At the r²SCAN linear response, mean field level, RbPdF3 [Pm-3m] shows a molecular-field Néel point from a linear-response calculation of 1065 K.
According to r²SCAN linear response, mean field, NaMnAlAs2 [P-4m2] has a molecular-field Néel point from a linear-response calculation of 710 K.
According to r²SCAN linear response, mean field, KTiCl3 [C2/c] has a molecular-field Néel point from a linear-response calculation of 542 K.
At the r²SCAN linear response, mean field level, PbBiFeS4 [Imm2] shows a molecular-field Néel point from a linear-response calculation of 1202 K.
According to r²SCAN linear response, mean field, Li2CrF4 [C2/m] (transition: Néel) has a molecular-field Néel point from a linear-response calculation of 765 K.
According to r²SCAN linear response, mean field, LaCrO3 [Pnma] has a molecular-field Néel point from a linear-response calculation of 308 K.
At the PBE linear response, mean field level, K2ReBr2Cl4 [I4/mmm] (transition: Néel) shows a molecular-field Néel point from a linear-response calculation of 61 K.
According to r²SCAN linear response, mean field, CuFeSe2 [I-42d] has a molecular-field Néel point from a linear-response calculation of 981 K.
At the r²SCAN linear response, mean field level, SrLaFeO4 [P4/mmm] shows a molecular-field Néel point from a linear-response calculation of 1150 K.
According to r²SCAN linear response, mean field, CsFeO2 [P2_12_12_1] (transition: Néel) has a molecular-field Néel point from a linear-response calculation of 1652 K.
At the r²SCAN linear response, mean field level, TiCl3 [C2/m] shows a molecular-field Néel point from a linear-response calculation of 89 K.
According to r²SCAN linear response, mean field, Rb2MnCl5 [P4/mmm] (transition: Néel) has a molecular-field Néel point from a linear-response calculation of 251 K.